Simulation summary

Q: What does PBEsol on HSE06 geometries give for interstitial Rh in 4H-SiC (space group P63mc) (4H polytype, charge +2, spin 1/2, about Cs symmetry, nucleus: Rh with 6 C at 2.16 to 2.32 Å and 5 Si at 2.16 to 2.63 Å, part of the defect and with the most spin) (remark: transition-metal guests' couplings missed their lab check; the orbital term is left out, and may be large)?
A: The isotropic ¹⁰³Rh hyperfine coupling a is 19.7 MHz and the axial ¹⁰³Rh hyperfine coupling b (A∥ = a + 2b) is -16.1 MHz.

Q: What does r²SCAN on HSE06 geometries give for substitutional rhodium on the germanium site (Rh_Ge) in tetragonal germania (charge +1, spin 1, about D2h symmetry, nucleus: Rh with 6 O at 1.91 to 1.92 Å, part of the defect and with the most spin) (remark: transition-metal guests' couplings missed their lab check; the orbital term is left out, and may be large)?
A: The isotropic ¹⁰³Rh hyperfine coupling a is 33.3 MHz and the axial ¹⁰³Rh hyperfine coupling b (A∥ = a + 2b) is -9.13 MHz.

Q: What does hybrid DFT (HSE06) give for substitutional rhodium on the magnesium site (Rh_Mg) in rock-salt magnesia (charge 0, spin 1/2, about D4h symmetry, nucleus: Rh with 6 O at 2.12 to 2.28 Å, part of the defect and with the most spin) (remark: transition-metal guests' couplings missed their lab check; the orbital term is left out, and may be large)?
A: The isotropic ¹⁰³Rh hyperfine coupling a is 48.1 MHz and the axial ¹⁰³Rh hyperfine coupling b (A∥ = a + 2b) is -26.2 MHz.